First-principles data

When a $\mathrm{V_{Ni}}^{×}$ center in Ni$_3$Sn$_4$ in R$\bar{3}$m, No. 166 (site 6c at 0 0 0.1, Ni-rich) is calculated with r2SCAN, the E$_f$ is 1.00 eV. When a $\mathrm{Vac_{C}}^{×}$ center in V$_2$CP MAX phase (C-rich) is calculated with r2SCAN, the E$_f$ is 1.30 eV. We ran r2SCAN on a $\mathrm{V_{Cu}}^{×}$ center in C15b MgCu$_4$Sn (Cu-rich) and found that its E$_f$ is 1.17 eV. When a $\mathrm{V_{Ga}}^{×}$ center in Sc$_2$GaN in R$\bar{3}$m, No. 166 (Ga-rich) is calculated with r2SCAN, the E$_f$ is 1.94 eV. We ran r²SCAN+rVV10 on a neutral Se vacancy in Ge2Sb2Se5 in P-3m1 (site 2d at 1/3 2/3 0.8, Se-rich) and found that its E$_f$ is 1.62 eV. When a $\mathrm{V_{Ca}}^{×}$ center in SrCaSi in Pnma, No. 62 (Ca-rich) is calculated with r2SCAN, the E$_f$ is 2.67 eV. When a neutral S vacancy in Al2SiS in I-42d (S-rich) is calculated with r2SCAN, the E$_f$ is 4.31 eV. We ran r2SCAN on a neutral C vacancy in Hf6C4As in Cmcm (site 8f at 0 0.36 0.04, C-rich) and found that its E$_f$ is 2.67 eV. We ran r2SCAN on a neutral Ga vacancy in GaAl7N8 in Cm (Ga-rich) and found that its E$_f$ is 7.54 eV. When a $\mathrm{V_{Ta}}^{×}$ center in LaTa$_7$O$_{19}$ in P$\bar{6}$c2, No. 188 (site 12l at 0.03 0.34 0.16, Ta-rich) is calculated with r2SCAN, the E$_f$ is 14.62 eV. We ran r2SCAN on a $\mathrm{V_{Cu}}^{×}$ center in CaCuO$_2$ in P4/mmm, No. 123 (Cu-rich) and found that its E$_f$ is 1.71 eV. When a $\mathrm{V_{Sr}}^{×}$ center in SrMgIn$_3$ in I$\bar{4}$m2, No. 119 (Sr-rich) is calculated with r2SCAN, the E$_f$ is 2.63 eV. We ran r²SCAN+rVV10 on a $\mathrm{V_{Pb}}^{×}$ center in rock-salt PbTe in Fm$\bar{3}$m, No. 225 (Pb-rich) and found that its E$_f$ is 2.11 eV. We ran r2SCAN on a neutral Fe vacancy in Fe3AlC in R-3m (Fe-rich) and found that its E$_f$ is 1.24 eV. When a $\mathrm{V_{Ta}}^{×}$ center in BaTaSe$_3$ in P6$_3$/mmc, No. 194 (Ta-rich) is calculated with r²SCAN+rVV10, the E$_f$ is 1.25 eV. When a $\mathrm{V_{Ta}}^{×}$ center in TaMn$_2$B$_4$ in Immm, No. 71 (Ta-rich) is calculated with r2SCAN, the E$_f$ is 3.18 eV. When a $\mathrm{V_{Ir}}^{×}$ center in Ru$_7$IrO$_{16}$ in Immm, No. 71 (Ir-rich) is calculated with r2SCAN, the E$_f$ is 3.03 eV. When a $\mathrm{V_{S}}^{×}$ center in ordered WSe$_{1.5}$S$_{0.5}$ in P$\bar{6}$m2, No. 187 (S-rich) is calculated with r²SCAN+rVV10, the E$_f$ is 3.73 eV. We ran r²SCAN+rVV10 on a $\mathrm{V_{Se}}^{×}$ center in ordered ZnTe$_{0.5}$Se$_{0.5}$ in P$\bar{4}$m2, No. 115 (Se-rich) and found that its E$_f$ is 3.79 eV. We ran r2SCAN on a $\mathrm{V_{Co}}^{×}$ center in Sr$_2$Cu$_2$CoO$_2$S$_2$ in I4/mmm, No. 139 (Co-rich) and found that its E$_f$ is 0.70 eV. When a $\mathrm{V_{O}}^{×}$ center in cristobalite-like BPO$_4$ (O-rich) is calculated with r2SCAN, the E$_f$ is 4.81 eV. We ran r²SCAN+rVV10 on a neutral C vacancy in C12H8CdN8S2 in P-1 (site 2i at 0.46 0.51 0.35, C-rich) and found that its E$_f$ is 1.14 eV. We ran r2SCAN on a $\mathrm{V_{Ni}}^{×}$ center in Heusler MgNi$_2$In (Ni-rich) and found that its E$_f$ is 0.00 eV. When a neutral La vacancy in LaCuOTe in P4/nmm (La-rich) is calculated with r2SCAN, the E$_f$ is 6.86 eV.